Compound & Space group & Case & Method & Result & experimental value \\
\hline
C15 NbCo2 & - & [111] axis strained uniaxially by +2% & LDA & mean density of states in a window of roughly ±0.2 eV centred on EF 1.545 states/eV per atom; total energy per atom referenced to zero strain 5.453 meV per atom; uniaxial stress σ (positive in tension) 7.143 GPa & - \\
cubic TaC & - & under biaxial strain of +1.6% in the (110) plane, other dimensions fixed & PBEsol & electron-phonon coupling parameter 0.874; electronic mean free path ℓ at room temperature 3.927 nm & unstrained TaC (Fm-3m): electron–phonon coupling constant = 0.62 \\
BaCu2GeS3Se & P1, No. 1 & - & r²SCAN & hole effective mass (harmonic mean over directions) 0.859 m_e & - \\
HfMo3S6Te2 & P3m1 & - & r²SCAN+D3(BJ) & lowest Γ-point phonon frequency excluding acoustic modes (imaginary reported as negative) 15.30 cm⁻¹ & - \\
MoSe2 & P42/mnm, No. 136 & - & TM & average volume per atom 21 Å³ per atom & - \\
L12 TiPt3 & Pm-3m, No. 221 & +2% axial strain along [111] at fixed cross-section & PBEsol+DMFT & maximum dynamically screened moment of a d shell in the paramagnetic state 0.107 Bohr magnetons; largest unscreened (instantaneous) d-shell local moment 1.553 Bohr magnetons; ratio of the quasiparticle effective mass to the band mass 1.081 & - \\
Ti4LiAg & P4/mmm, No. 123 & - & PBEsol & intrinsic resistivity at 300 K 38 uOhm cm & - \\
AgBO2 & C2/m & - & PBEsol & a 10.06 angstrom; unit-cell parameter b 4.053 angstrom; unit-cell edge length c 5.157 angstrom; ρ_calc 5.096 g cm⁻³; nearest-neighbor distance averaged over all atoms 1.641 angstrom; conventional unit-cell parameter β 110.9 deg & - \\
NaLi2Zr3Rh3Sn3 & Imm2, No. 44 & external pressure of 9 GPa & HSE06 & average volume per atom 16 Å³ per atom & - \\
ZrHfCN & I-4m2, No. 119 & - & r²SCAN+SOC & mean density of states in a window of roughly ±0.2 eV centred on EF 0.218 states/eV per atom & - \\
CoB & P-6m2 & - & SCAN & calculated energy gap 0.0 eV & CoB (Pnma): band gap = 0 eV (a metal, no gap) \\
delafossite YCuO2 & R-3m, No. 166 & - & HSE06+BSE & median photon energy of the optical transitions 6.431 eV & - \\
AsPTe3 & Cm, No. 8 & - & HSE06+D3(BJ) & CBM effective mass 0.24 m_e & - \\
TiNbCuAl5 & P4/mmm & - & r²SCAN & formation energy per atom -0.3 eV/atom & - \\
Li3TaSe3S & Cm, No. 8 & - & HSE06 & average volume per atom 24 Å³ per atom & - \\
ordered In0.8Ga0.2P0.8As0.2 & Imm2, No. 44 & - & HSE12s & calculated energy gap 1.3 eV & - \\